Task: estimate the r2SCAN result for AgTeS2 in Pmn21 (at 1 GPa).
Answer: largest Te–ligand distance in the first coordination shell 2.376 Å and ΔV/V -3.321 %